DFT results

- Mo atom dissolved interstitially in amorphous GeS₂, in the 0 charge state, mean over the most stable site of each cell: r2SCAN+rVV10 on r2SCAN geometries (remark: not checked against measurements; a learned potential made the glass; the guest binds to a flaw of the glass in some cells) heat of solution relative to bulk Mo -0.42 eV, solution energy with a gas-phase Mo atom as reference -6.41 eV
- a single Pb adatom on Pd(100): PBEsol adatom–Pd bond length (shortest) at the lowest-barrier diffusion transition state 2.59 Å, height above the topmost atom of the clean surface at the saddle point of the lowest-barrier hop 2.13 Å, net atomic charge from Bader analysis at the saddle of the easiest hop 0.61 e, magnitude of the adatom's Hirshfeld spin moment at the transition state of the lowest-barrier hop 0.00 μB
- AlN (aluminium nitride), titanium-yttrium pair (Ti_Al–Y_Al), charge -1, spin 1, about Cs symmetry, nucleus: Ti with 5 N at 2.04 to 2.69 Å, part of the defect and with the most spin: HSE06 (remark: not checked against measurements) ⁴⁷Ti quadrupolar coupling constant 9.16 MHz, asymmetry parameter η 0.04
- HF₂⁻-mediated Ge–Si bond scission in the SiGe model cluster GeH₂F-SiH₃ in water, 3 added explicit waters, c(etchant) = 1 mol/L, along the associative path: PBE0-D3(BJ)/SMD//B3LYP-D4 (remark: this method missed its lab check; the change with temperature is unreliable; rough, as its top isn't a saddle; ωB97M-V's barriers for Ge and SiGe are far above those from measured etch rates) common logarithm of the transition-state theory (TST) rate per bond per second in 1 molar etchant at 80 °C -11.1